Computed values

Within HSE06 on r2SCAN geometries, an O atom (bonded to 3 Ga; 2.60 Å from the defect) (the higher in coupling of 2 such) at an O vacancy with one H 2.4 Å away (charge -1; as H on metal; the missing O was bonded to 2 Ga and 1 Zn; the metals nearest to the vacant site are Ga at 1.5 Å, Zn at 1.7 Å, Ga at 2.1 Å, Ga at 2.6 Å and Ga at 2.9 Å) in amorphous Ga-Zn mixed oxide with a molar Ga-to-Zn ratio of 5:1 (remark: such values missed their lab check; a learned potential made the glass; metals trap two of the electrons) is found to have a ¹⁷O C_Q of 6.49 MHz.